First-principles data

CuPt-ordered GaAlAs₂(112̄0) surface, 6.0 Å thick film
functional: HSE06@PBE
ionization energy: 5.5 eV

trigonal MoSeTe (space group P3̄m1), ultrathin sheet, number of layers: 2
functional: r2SCAN+D3(BJ)
ionization energy: 5.7 eV

rhombohedral Sb₂Se₂Te (space group R3̄m), ultrathin sheet, number of layers: 2
functional: r2SCAN+D4
ionization energy: 5.4 eV

rhombohedral Sb₂Te₃ (space group R3̄m), ultrathin sheet, number of layers: 2
functional: PBE+D3(BJ)
ionization energy: 4.6 eV

PbO, sheet
functional: PBE+D3(BJ)
ionization energy: 4.8 eV

O1-NiO₂ (space group P3̄m1), ultrathin sheet, number of layers: 3
functional: r2SCAN+rVV10
ionization energy: 8.5 eV

monoclinic Te₂GeO₆(010) surface (space group P2₁/c), 10.3 Å thick film
functional: r²SCAN
ionization energy: 7.1 eV

GeSb2Te4 (space group R3m), sheet, 2 layers
functional: r²SCAN
remark: doubtful
ionization energy: 5.2 eV

rhombohedral CsICl₂(112̄0) surface (space group R3̄m), 12.0 Å thick film
functional: HSE06@PBE
ionization energy: 6.5 eV

monoclinic InGa₃P₄(010) surface (space group Cm), 5.9 Å thick film
functional: PBE+D3(BJ)
ionization energy: 5.3 eV

diamond-cubic Ge (space group Fd-3m), (001) surface, 5.7 Å film, hydrogen-capped
functional: DFT-LDA
ionization energy: 4.9 eV

beta-SnTe(001) surface, 9.4 Å thick film
functional: WC
ionization energy: 4.2 eV